{"formula": "LaGaSc2O6", "sg": "R3, no. 146", "case": "ε_biax = -3.6% in the (10-10) plane", "xc": "DFT-PBE", "remark": "doubtful", "conduction-band effective mass [m_0]": 2.36}
{"formula": "TaVO5", "sg": "Pm", "case": "at 20 GPa", "xc": "DFT-PBE", "remark": "doubtful", "conduction-band effective mass [m_0]": 0.88}
{"formula": "Sc2InGaO6", "sg": "R3, no. 146", "case": "ε_biax = -1.5% in the (0001) plane", "xc": "DFT-PBEsol", "conduction-band effective mass [m_0]": 0.49}
{"formula": "Ge4Si", "sg": "Imma, no. 74", "xc": "DFT-PBEsol", "remark": "doubtful: the gap is so narrow that the bands may be inverted", "conduction-band effective mass [m_0]": 0.14}
{"formula": "Hf2TiSnS8", "case": "sheet", "xc": "DFT-PBE", "conduction-band effective mass [m_0]": 0.36}
{"formula": "cubic perovskite strontium stannate", "case": "at 16 GPa", "xc": "DFT-r2SCAN", "conduction-band effective mass [m_0]": 0.27}
{"formula": "ScInAlN3", "sg": "P3m1, no. 156", "case": "-0.75% uniaxial strain parallel to [11-20]", "xc": "DFT-r2SCAN", "remark": "doubtful", "conduction-band effective mass [m_0]": 0.67}
{"formula": "Zr2GeSiO8", "sg": "Pmmm, no. 47", "xc": "DFT-PBE", "conduction-band effective mass [m_0]": 0.33}
{"formula": "Hf2ZrTiO8", "sg": "C222, no. 21", "case": "ε_biax = +4.5% in the (001) plane", "xc": "rev-vdW-DF2", "remark": "doubtful", "conduction-band effective mass [m_0]": 1.01}
{"formula": "BaHgS2", "sg": "R-3m, no. 166", "xc": "DFT-r2SCAN", "conduction-band effective mass [m_0]": 0.43}
{"formula": "LaBiAl2O6", "sg": "Imm2, no. 44", "xc": "r2SCAN+rVV10", "conduction-band effective mass [m_0]": 0.38}
{"formula": "W2Mo2Se3Te5", "sg": "P3m1, no. 156", "case": "+2% [0001] uniaxial strain, lateral dimensions fixed", "xc": "optB88-vdW", "conduction-band effective mass [m_0]": 0.47}
{"formula": "PbAl2TiO6", "sg": "P4/mmm, no. 123", "case": "in the PbAl2HfO6 lattice", "xc": "DFT-PBEsol", "remark": "doubtful", "conduction-band effective mass [m_0]": 1.14}
{"formula": "In3ScAl2N6", "sg": "P31m", "case": "-1.6% uniaxial strain along [11-20]", "xc": "AM05", "conduction-band effective mass [m_0]": 0.19}
{"formula": "SnWO5", "sg": "Pm", "case": "+1.5% biaxial strain in the (001) plane, other dimensions held", "xc": "DFT-PBEsol", "remark": "doubtful", "conduction-band effective mass [m_0]": 0.45}
{"formula": "SbNbC2", "case": "sheet, uniaxial strain ε_yy = +1.2%, y in-plane and ⊥ shortest lattice vector", "xc": "GLLB-SC", "conduction-band effective mass [m_0]": 0.27}
{"formula": "W4SeS7", "sg": "Cm", "xc": "r2SCAN+D3(BJ)", "remark": "doubtful", "conduction-band effective mass [m_0]": 0.54}
{"formula": "Sc3Ga2AlN6", "sg": "Cm", "xc": "DFT-PBEsol", "conduction-band effective mass [m_0]": 0.32}
{"formula": "Sn2ZrS5Se", "sg": "P3m1", "case": "on the lattice of Sn2PtS5Se", "xc": "DFT (LDA)", "conduction-band effective mass [m_0]": 0.59}
{"formula": "ScZnAlO4", "sg": "R3m", "case": "-3.6% biaxial strain in the (0001) plane", "xc": "DFT-r2SCAN", "conduction-band effective mass [m_0]": 0.46}
{"formula": "AsB3O6", "sg": "C2, no. 5", "case": "+1% uniaxial strain parallel to [001]", "xc": "DFT (LDA)", "conduction-band effective mass [m_0]": 1.26}
{"formula": "MgCdZn2O4", "sg": "P3m1, no. 156", "case": "P3m1 site ordering, fraction of unlike pairs = 30%", "xc": "DFT-PBEsol", "conduction-band effective mass [m_0]": 0.14}
{"formula": "moschelite (mercurous iodide)", "case": "+0.75% uniaxial strain parallel to [100]", "xc": "LAK", "conduction-band effective mass [m_0]": 0.21}
{"formula": "Pb3ZrTi2O9", "sg": "P4/mmm, no. 123", "xc": "DFT-PBE", "conduction-band effective mass [m_0]": 0.77}
{"formula": "HfSSe", "sg": "C2/m, no. 12", "xc": "PBE+D3(BJ)", "remark": "doubtful", "conduction-band effective mass [m_0]": 0.43}
{"formula": "monoclinic ZrO2", "sg": "P21/c", "case": "+3% biaxial strain in the (001) plane", "xc": "DFT-PBEsol", "remark": "doubtful", "conduction-band effective mass [m_0]": 1.55}
{"formula": "carbon dioxide", "sg": "P6222, no. 180", "case": "at 6 GPa", "xc": "AM05", "conduction-band effective mass [m_0]": 1.14}
{"formula": "ZrGe2Si3N8", "sg": "C2, no. 5", "xc": "DFT-PBEsol", "conduction-band effective mass [m_0]": 0.45}
{"formula": "Zn4GeSiO8", "sg": "I-4", "case": "-1% uniaxial strain along [110]", "xc": "DFT-r2SCAN", "conduction-band effective mass [m_0]": 0.32}
{"formula": "In5GaP6", "sg": "Cm", "xc": "DFT-PBE", "conduction-band effective mass [m_0]": 0.05}
{"formula": "BaCaTi2O6", "sg": "Fm-3m", "xc": "DFT-PBE", "conduction-band effective mass [m_0]": 0.55}
{"formula": "6H-silicon carbide", "case": "+4.5% biaxial strain in (0001), no Poisson relaxation", "expt.": "unstrained SiC (6H, P63mc): electron mass = 0.61 m_e", "xc": "DFT-PBEsol", "conduction-band effective mass [m_0]": 0.40}